Task: estimate the SevenNet-0+D3(BJ) (machine-learned potential) result for Cs2MgMnAg2S4 [C222] (remark: without LO-TO splitting).
Answer: highest Γ-point phonon frequency 309 cm⁻¹

Q: What does MACE-MPA-0 (machine-learned potential) give for Rh2B3 [P6_3/mmc] (remark: doubtful: it relaxed to a cell whose proportions differ from the given one's by over 8%; without LO-TO splitting)?
A: The highest Γ-point phonon frequency is 639 cm⁻¹.

Q: What does rVV10 give for TaMnPt6 [P4/mmm] (remark: without LO-TO splitting)?
A: The highest Γ-point phonon frequency is 183 cm⁻¹.

Q: What does MACE-MPA-0 (machine-learned potential) give for RuCoNi2Si8 [R-3m] (remark: without LO-TO splitting)?
A: The highest Γ-point phonon frequency is 343 cm⁻¹.

Q: What does DFT (PBEsol) give for LiTaSe2 [P6_3/mmc] (same cell size and shape as LiTaS2) (remark: without LO-TO splitting)?
A: The highest Γ-point phonon frequency is 504 cm⁻¹.

Task: estimate the PET-OMAD-S (machine-learned potential) result for LuIrAl [P-62m] (ε_biax = -2.4% in the (0001) plane) (remark: without LO-TO splitting).
Answer: highest Γ-point phonon frequency 381 cm⁻¹

Task: estimate the PET-OMAD-S (machine-learned potential) result for CaY3Ga8 [R3m] (remark: without LO-TO splitting).
Answer: highest Γ-point phonon frequency 235 cm⁻¹

Task: estimate the PET-MAD-S 1.6 (machine-learned potential) result for Sb4GaN4As [I-4m2] (remark: without LO-TO splitting).
Answer: highest Γ-point phonon frequency 644 cm⁻¹